Simulation summary

Task: estimate the r²SCAN-D4//rev-vdW-DF2 result for the sublimation Zn2(C7H16NO)2(Et)2(s) → Zn2(C7H16NO)2(Et)2(g) (C7H16NO has SMILES CN(C)CCC(C)(C)[O-]) (molecular crystal, space group P21/c, 2 formula units per primitive cell) (remark: the same calculation in rev-vdW-DF2 missed its lab check on differences between like compounds).
Answer: ΔE_sub (static, no vibrations) 113.9 kJ mol⁻¹, solid-to-gas enthalpy change at 298 K 110.3 kJ mol⁻¹ and D4 term of the sublimation energy excluding zero-point and thermal effects 80.1 kJ mol⁻¹

Q: What does r²SCAN-D4//rev-vdW-DF2 give for solid Zr(C5Me5)(BH4)2Cl (molecular crystal, sp. gr. P21/c, Z(primitive) = 4) (remark: the same calculation in rev-vdW-DF2 missed its lab check on differences between like compounds)?
A: The ΔE_sub (static, no vibrations) is 92.4 kJ mol⁻¹, the ΔH_sub(298 K) estimated as ΔE_static − 2RT is 87.5 kJ mol⁻¹ and the D4 term of the sublimation energy excluding zero-point and thermal effects is 56.1 kJ mol⁻¹.

Task: estimate the rev-vdW-DF2 result for solid Al(py)Br3 (molecular crystal, space group P21/c, 4 formula units per primitive cell) (remark: this method missed its lab check on differences between like compounds; this functional's sublimation energies depend on the pseudopotentials).
Answer: ΔE_sub (static, no vibrations) 117.4 kJ mol⁻¹, ΔH_sub(298 K) estimated as ΔE_static − 2RT 112.4 kJ mol⁻¹, cohesive energy of the crystal relative to unrelaxed molecules 124.4 kJ mol⁻¹ and conformational energy change from the in-crystal to the relaxed gas-phase geometry -7.0 kJ mol⁻¹

Q: What does rev-vdW-DF2 give for solid Co(C8H7F3NO2)2 (C8H7F3NO2 has SMILES Cc1nc(C=C([O-])C(F)(F)F)oc1C) (molecular crystal, sp. gr. P21/c, Z(primitive) = 4) (remark: this method missed its lab check on differences between like compounds; this functional's sublimation energies depend on the pseudopotentials)?
A: The ΔE_sub (static, no vibrations) is 140.8 kJ mol⁻¹, the ΔH_sub(298 K) estimated as ΔE_static − 2RT is 135.9 kJ mol⁻¹, the cohesive energy of the crystal relative to unrelaxed molecules is 151.3 kJ mol⁻¹ and the conformational energy change from the in-crystal to the relaxed gas-phase geometry is -10.5 kJ mol⁻¹.

Q: What does PBE0-D4//rev-vdW-DF2 give for solid Hf(hmds)2Cl2 (molecular crystal, space group P212121, 4 formula units per primitive cell, hypothetical packing copied from the Ti analogue) (remark: the same calculation in rev-vdW-DF2 missed its lab check on differences between like compounds; the real compound may be bridged, and far less volatile)?
A: The ΔE_sub (static, no vibrations) is 102.9 kJ mol⁻¹, the ΔH_sub(298 K) estimated as ΔE_static − 2RT is 97.9 kJ mol⁻¹ and the D4 term of the sublimation energy excluding zero-point and thermal effects is 121.0 kJ mol⁻¹.

Task: estimate the r²SCAN-D4//rev-vdW-DF2 result for GeH4 in solid form (crystallizing as discrete molecules in P212121, with Z = 4 for the primitive cell) (remark: the same calculation in rev-vdW-DF2 missed its lab check on differences between like compounds).
Answer: ΔE_sub (static, no vibrations) 17.4 kJ mol⁻¹, solid-to-gas enthalpy change at 298 K 12.7 kJ mol⁻¹ and D4 term of the sublimation energy excluding zero-point and thermal effects 10.5 kJ mol⁻¹

Task: estimate the r²SCAN+rVV10//rev-vdW-DF2 result for solid Zn(Et)2 (molecular crystal, sp. gr. I41md, Z(primitive) = 2) (remark: the same calculation in rev-vdW-DF2 missed its lab check on differences between like compounds).
Answer: ΔE_sub (static, no vibrations) 79.7 kJ mol⁻¹ and solid-to-gas enthalpy change at 298 K 75.4 kJ mol⁻¹

Task: estimate the r²SCAN-D4//rev-vdW-DF2 result for the sublimation Cu2(C8H17N2O)2(s) → Cu2(C8H17N2O)2(g) (C8H17N2O has SMILES COC(=NC(C)C)[N-]C(C)C) (molecular crystal, sp. gr. P-1, Z(primitive) = 4) (remark: the same calculation in rev-vdW-DF2 missed its lab check on differences between like compounds).
Answer: ΔE_sub (static, no vibrations) 134.4 kJ mol⁻¹, ΔH_sub(298 K) estimated as ΔE_static − 2RT 129.4 kJ mol⁻¹ and D4 term of the sublimation energy excluding zero-point and thermal effects 88.6 kJ mol⁻¹

Q: What does rev-vdW-DF2 give for the sublimation Al2(C7H8NO)2(Me)4(s) → Al2(C7H8NO)2(Me)4(g) (C7H8NO has SMILES CC([O-])c1ccccn1) (molecular crystal, P2/c symmetry, primitive-cell Z = 2, hypothetical structure with the Ga analogue as template) (remark: this method missed its lab check on differences between like compounds; this functional's sublimation energies depend on the pseudopotentials)?
A: The ΔE_sub (static, no vibrations) is 160.7 kJ mol⁻¹, the ΔH_sub(298 K) estimated as ΔE_static − 2RT is 155.7 kJ mol⁻¹, the cohesive energy of the crystal relative to unrelaxed molecules is 168.6 kJ mol⁻¹ and the conformational energy change from the in-crystal to the relaxed gas-phase geometry is -8.0 kJ mol⁻¹.

Q: What does r²SCAN-D4//rev-vdW-DF2 give for solid Cu(C15H21N2)2 (C15H21N2 has SMILES CN=C(C=C(C)[N-]CC(C)C)c1ccccc1) (molecular crystal, sp. gr. C2/c, Z(primitive) = 2) (remark: the same calculation in rev-vdW-DF2 missed its lab check on differences between like compounds)?
A: The ΔE_sub (static, no vibrations) is 164.1 kJ mol⁻¹, the solid-to-gas enthalpy change at 298 K is 157.5 kJ mol⁻¹ and the D4 term of the sublimation energy excluding zero-point and thermal effects is 119.8 kJ mol⁻¹.

Task: estimate the r²SCAN-D4//rev-vdW-DF2 result for solid Mo(C16H20)H2 (C16H20 has SMILES CC(C)(c1ccc[cH-]1)C(C)(C)c1ccc[cH-]1) (molecular crystal, sp. gr. C2/c, Z(primitive) = 4) (remark: the same calculation in rev-vdW-DF2 missed its lab check on differences between like compounds).
Answer: ΔE_sub (static, no vibrations) 110.4 kJ mol⁻¹, ΔH_sub(298 K) estimated as ΔE_static − 2RT 105.5 kJ mol⁻¹ and D4 term of the sublimation energy excluding zero-point and thermal effects 69.5 kJ mol⁻¹

Q: What does r²SCAN+rVV10//rev-vdW-DF2 give for solid Ta(C2H6NO)2(NMe2)3 (C2H6NO has SMILES CN(C)[O-]) (molecular crystal, space group P21/c, 4 formula units per primitive cell) (remark: the same calculation in rev-vdW-DF2 missed its lab check on differences between like compounds)?
A: The ΔE_sub (static, no vibrations) is 113.0 kJ mol⁻¹ and the ΔH_sub(298 K) estimated as ΔE_static − 2RT is 108.0 kJ mol⁻¹.

Task: estimate the r²SCAN-D4//rev-vdW-DF2 result for solid Lu(C2H12B2N)3(thf) (C2H12B2N has SMILES [BH3-][N+]([BH3-])(C)C) (molecular crystal, space group P21/c, 4 formula units per primitive cell) (remark: the same calculation in rev-vdW-DF2 missed its lab check on differences between like compounds).
Answer: ΔE_sub (static, no vibrations) 132.0 kJ mol⁻¹, ΔH_sub(298 K) estimated as ΔE_static − 2RT 127.0 kJ mol⁻¹ and D4 term of the sublimation energy excluding zero-point and thermal effects 83.7 kJ mol⁻¹

Q: What does r²SCAN-D4//rev-vdW-DF2 give for solid Al2(C12H22N2Si2)(Me)4 (C12H22N2Si2 has SMILES C[Si](C)(C)[N-]c1ccccc1[N-][Si](C)(C)C) (molecular crystal, space group P2/c, 2 formula units per primitive cell) (remark: the same calculation in rev-vdW-DF2 missed its lab check on differences between like compounds)?
A: The ΔE_sub (static, no vibrations) is 108.9 kJ mol⁻¹, the ΔH_sub(298 K) estimated as ΔE_static − 2RT is 103.9 kJ mol⁻¹ and the D4 term of the sublimation energy excluding zero-point and thermal effects is 77.8 kJ mol⁻¹.

Task: estimate the PBE0-D4//rev-vdW-DF2 result for the sublimation Ga2(C5H9O2)2(Et)4(s) → Ga2(C5H9O2)2(Et)4(g) (C5H9O2 has SMILES [O-]CC1CCCO1) (molecular crystal, space group P21/c, 4 formula units per primitive cell, hypothetical packing copied from the Al analogue) (remark: the same calculation in rev-vdW-DF2 missed its lab check on differences between like compounds).
Answer: ΔE_sub (static, no vibrations) 120.1 kJ mol⁻¹, ΔH_sub(298 K) estimated as ΔE_static − 2RT 115.1 kJ mol⁻¹ and D4 term of the sublimation energy excluding zero-point and thermal effects 133.8 kJ mol⁻¹

Task: estimate the PBE0-D4//rev-vdW-DF2 result for the sublimation Zr2(C8H13O3)2(OiPr)6(s) → Zr2(C8H13O3)2(OiPr)6(g) (C8H13O3 has SMILES CC([O-])=CC(=O)OC(C)(C)C) (molecular crystal, space group P-1, 2 formula units per primitive cell) (remark: the same calculation in rev-vdW-DF2 missed its lab check on differences between like compounds).
Answer: ΔE_sub (static, no vibrations) 150.1 kJ mol⁻¹, solid-to-gas enthalpy change at 298 K 147.2 kJ mol⁻¹ and D4 term of the sublimation energy excluding zero-point and thermal effects 180.1 kJ mol⁻¹

Task: estimate the r²SCAN-D4//rev-vdW-DF2 result for the sublimation Mn2(C8H19N2)2(NEt2)2(s) → Mn2(C8H19N2)2(NEt2)2(g) (C8H19N2 has SMILES CC[N-]C(C)(C)CN(C)C) (molecular crystal, sp. gr. P-1, Z(primitive) = 2) (remark: the same calculation in rev-vdW-DF2 missed its lab check on differences between like compounds; the crystal's bond lengths may be wrong, to judge by measurements).
Answer: ΔE_sub (static, no vibrations) 140.8 kJ mol⁻¹, ΔH_sub(298 K) estimated as ΔE_static − 2RT 135.9 kJ mol⁻¹ and D4 term of the sublimation energy excluding zero-point and thermal effects 101.1 kJ mol⁻¹

Task: estimate the rev-vdW-DF2 result for the sublimation Cu3(C5HF6N2)3(s) → Cu3(C5HF6N2)3(g) (C5HF6N2 has SMILES FC(F)(F)c1cc(C(F)(F)F)[n-]n1) (molecular crystal, sp. gr. P-1, Z(primitive) = 2) (remark: this method missed its lab check on differences between like compounds; this functional's sublimation energies depend on the pseudopotentials).
Answer: ΔE_sub (static, no vibrations) 153.6 kJ mol⁻¹, solid-to-gas enthalpy change at 298 K 148.7 kJ mol⁻¹, cohesive energy of the crystal relative to unrelaxed molecules 159.2 kJ mol⁻¹ and conformational energy change from the in-crystal to the relaxed gas-phase geometry -5.6 kJ mol⁻¹

Task: estimate the rev-vdW-DF2 result for the sublimation 1/2 Al2(C4H10NO)2(Me)4(s) → AlC6H16NO(g) (C4H10NO has SMILES CNCCC[O-]) (molecular crystal, sp. gr. P21/c, Z(primitive) = 2) (remark: this method missed its lab check on differences between like compounds; this functional's sublimation energies depend on the pseudopotentials).
Answer: ΔE_sub (static, no vibrations) 124.8 kJ mol⁻¹ and solid-to-gas enthalpy change at 298 K 118.3 kJ mol⁻¹

Q: What does r²SCAN-D4//rev-vdW-DF2 give for the sublimation 2 WOCl4(s) → W2Cl8O2(g) (chain structure, space group I4, 1 formula unit per primitive cell) (remark: the same calculation in rev-vdW-DF2 missed its lab check on differences between like compounds)?
A: The ΔE_sub (static, no vibrations) is 161.5 kJ mol⁻¹ and the solid-to-gas enthalpy change at 298 K is 156.5 kJ mol⁻¹.

Q: What does r²SCAN-D4//rev-vdW-DF2 give for the sublimation Ga2(C7H17N2)2Cl2H2(s) → Ga2(C7H17N2)2Cl2H2(g) (C7H17N2 has SMILES CN(C)CC(C)(C)C[NH-]) (molecular crystal, sp. gr. P21/c, Z(primitive) = 2) (remark: the same calculation in rev-vdW-DF2 missed its lab check on differences between like compounds)?
A: The ΔE_sub (static, no vibrations) is 139.8 kJ mol⁻¹, the ΔH_sub(298 K) estimated as ΔE_static − 2RT is 134.8 kJ mol⁻¹ and the D4 term of the sublimation energy excluding zero-point and thermal effects is 87.4 kJ mol⁻¹.

Task: estimate the PBE0-D4//rev-vdW-DF2 result for solid Ti(mmp)2(OtBu)2 (molecular crystal, space group P212121, 4 formula units per primitive cell, hypothetical packing copied from the Hf analogue, an ordered model of a disordered crystal) (remark: the same calculation in rev-vdW-DF2 missed its lab check on differences between like compounds).
Answer: ΔE_sub (static, no vibrations) 103.5 kJ mol⁻¹, ΔH_sub(298 K) estimated as ΔE_static − 2RT 98.5 kJ mol⁻¹ and D4 term of the sublimation energy excluding zero-point and thermal effects 126.4 kJ mol⁻¹

Q: What does r²SCAN-D4//rev-vdW-DF2 give for the sublimation of Al2Br6 (molecular crystal, sp. gr. P21/c, Z(primitive) = 2) (remark: the same calculation in rev-vdW-DF2 missed its lab check on differences between like compounds)?
A: The ΔE_sub (static, no vibrations) is 79.9 kJ mol⁻¹, the solid-to-gas enthalpy change at 298 K is 75.1 kJ mol⁻¹ and the D4 term of the sublimation energy excluding zero-point and thermal effects is 50.7 kJ mol⁻¹.

Task: estimate the rev-vdW-DF2 result for the sublimation Nb4F20(s) → Nb4F20(g) (molecular crystal, space group C2/m, 1 formula unit per primitive cell) (remark: this method missed its lab check on differences between like compounds; this functional's sublimation energies depend on the pseudopotentials).
Answer: ΔE_sub (static, no vibrations) 112.8 kJ mol⁻¹, solid-to-gas enthalpy change at 298 K 108.2 kJ mol⁻¹, cohesive energy of the crystal relative to unrelaxed molecules 118.1 kJ mol⁻¹ and conformational energy change from the in-crystal to the relaxed gas-phase geometry -5.3 kJ mol⁻¹